C4H2Cl2N2S (space group P21/c) by r2SCAN+rVV10 → electron effective mass 7.70 m_0
potassium magnesium gold selenide KMgAuSe2 (space group Cmme) by r2SCAN+rVV10 → number of electrons in occupied 3p states per K atom 6.0, centroid of the occupied K 3p PDOS (E_VBM = 0) -13.83 eV, number of electrons in occupied 5d states per Au atom 9.6, centroid of the occupied Au 5d PDOS (E_VBM = 0) -3.11 eV, number of electrons in occupied 4p states per Se atom 5.1, centroid of the occupied Se 4p PDOS (E_VBM = 0) -2.08 eV
neodymium thulium sulfide NdTm3S6 (space group P21/m) by DFT (r2SCAN) → Pugh's ductility index (B/G) 2.05, speed of longitudinal sound waves 4.67 km/s, S-wave velocity VS 2.54 km/s, Debye velocity 2.83 km/s, ΘD 297 K, minimum lattice thermal conductivity κ_min 0.67 W/m-K
Fe(C3H6O)2(SCN)2 (space group P-1) by r2SCAN+rVV10 → on-site magnetic moment m_Fe 3.37 μ_B